DFT results

At the HSE06 level, an N vacancy with added 2 F near the interface of Si3N4 on Si(001) (0.1 Å into the Si from interface 1) (remark: one site in one model; not checked against measurements) shows a binding energy (positive if bound) relative to 2 separate atoms of interstitial F 4.5 Å into the amorphous Si3N4 (Fermi level at the VBM of Si) of 6.17 eV, a binding energy (positive if bound) relative to 2 separate atoms of interstitial F 4.5 Å into the amorphous Si3N4 (Fermi level at mid-gap of Si) of 4.84 eV and a binding energy (positive if bound) relative to 2 separate atoms of interstitial F 4.5 Å into the amorphous Si3N4 (Fermi level at the CBM of Si) of 3.21 eV.